{"formula": "LaScAl2O6", "sg": "I-42m", "case": "1.5 GPa", "xc": "r2SCAN meta-GGA", "directionally averaged hole effective mass (harmonic mean) [m₀]": 1.060}
{"formula": "wurtzite magnesium oxide", "sg": "P63mc", "xc": "DFT (PBEsol)", "directionally averaged hole effective mass (harmonic mean) [m₀]": 0.979}
{"formula": "GeSi5C6", "sg": "P31m", "case": "biaxial ε∥ = +1%, (10-10) plane", "xc": "LAK", "directionally averaged hole effective mass (harmonic mean) [m₀]": 0.602}
{"formula": "GeSi4C7", "sg": "P-6", "xc": "PBE+D3(BJ)", "remark": "doubtful: the gap is so narrow that the bands may be inverted", "directionally averaged hole effective mass (harmonic mean) [m₀]": 0.132}
{"formula": "ordered Hf0.75Zr0.25O2", "sg": "P-4m2", "case": "biaxial ε∥ = -1.6%, (100) plane", "xc": "BLYP", "remark": "doubtful", "directionally averaged hole effective mass (harmonic mean) [m₀]": 1.826}
{"formula": "CsBa2Br5", "sg": "I4/mcm", "xc": "r2SCAN meta-GGA", "remark": "doubtful", "directionally averaged hole effective mass (harmonic mean) [m₀]": 2.696}
{"formula": "AgSbSSe", "sg": "R3m", "xc": "LAK", "directionally averaged hole effective mass (harmonic mean) [m₀]": 0.181}
{"formula": "γ-magnesium hydride", "xc": "vdW-DF-cx", "directionally averaged hole effective mass (harmonic mean) [m₀]": 1.201}
{"formula": "HfZrSi2O8", "sg": "Pm", "xc": "DFT (PBEsol)", "remark": "doubtful", "directionally averaged hole effective mass (harmonic mean) [m₀]": 3.033}
{"formula": "ordered GeS0.5Se0.5", "sg": "P21/m", "xc": "rev-vdW-DF2", "directionally averaged hole effective mass (harmonic mean) [m₀]": 0.480}
{"formula": "ScTaO4 (scandium tantalate)", "sg": "Pc", "case": "3 GPa", "xc": "TPSS", "remark": "doubtful", "directionally averaged hole effective mass (harmonic mean) [m₀]": 4.456}
{"formula": "MgGeO3 (magnesium metagermanate)", "sg": "Cm", "case": "+1% [100] uniaxial strain", "xc": "DFT (PBEsol)", "remark": "doubtful: the gap is so narrow that the bands may be inverted", "directionally averaged hole effective mass (harmonic mean) [m₀]": 3.757}
{"formula": "PbZnSSe", "sg": "P-6m2", "xc": "DFT-LDA", "directionally averaged hole effective mass (harmonic mean) [m₀]": 1.173}
{"formula": "BaPbZr2O6", "sg": "Amm2", "xc": "r2SCAN meta-GGA", "remark": "doubtful", "directionally averaged hole effective mass (harmonic mean) [m₀]": 1.664}
{"formula": "quartz-type germania", "xc": "PBE+D3(BJ)", "remark": "doubtful", "directionally averaged hole effective mass (harmonic mean) [m₀]": 5.086}
{"formula": "Ba2ZrPbO6", "sg": "Fm-3m", "xc": "PBE+rVV10L", "remark": "doubtful", "directionally averaged hole effective mass (harmonic mean) [m₀]": 1.239}
{"formula": "SrFe2P4O14", "sg": "P-1", "case": "biaxial ε∥ = -3%, (001) plane", "xc": "DFT (PBEsol)", "remark": "not the ground state; doubtful", "directionally averaged hole effective mass (harmonic mean) [m₀]": 1.521}
{"formula": "Sc2AlN3", "sg": "C2/m", "xc": "DFT (PBEsol)", "directionally averaged hole effective mass (harmonic mean) [m₀]": 0.391}
{"formula": "ordered Sn0.25Ge0.5Si0.25O2", "sg": "Pm", "xc": "rSCAN", "directionally averaged hole effective mass (harmonic mean) [m₀]": 1.383}
{"formula": "YGa3InN5", "sg": "Imm2", "xc": "DFT (PBEsol)", "remark": "doubtful", "directionally averaged hole effective mass (harmonic mean) [m₀]": 0.536}
{"formula": "WO3 (tungsten(VI) oxide)", "sg": "P1", "case": "biaxial ε∥ = -2.25%, (001) plane", "xc": "r2SCAN meta-GGA", "remark": "doubtful", "directionally averaged hole effective mass (harmonic mean) [m₀]": 2.961}
{"formula": "SrPbTiSnO6", "sg": "R3m", "xc": "DFT (PBE)", "remark": "doubtful", "directionally averaged hole effective mass (harmonic mean) [m₀]": 1.353}
{"formula": "ordered Ba0.5Ca0.5TiO3", "sg": "Fm-3m", "xc": "DFT (PBEsol)", "remark": "doubtful", "directionally averaged hole effective mass (harmonic mean) [m₀]": 1.130}
{"formula": "Cu3In2AlO6", "sg": "C2/m", "case": "biaxial ε∥ = +4.5%, (010) plane", "xc": "DFT (PBE)", "remark": "doubtful", "directionally averaged hole effective mass (harmonic mean) [m₀]": 1.320}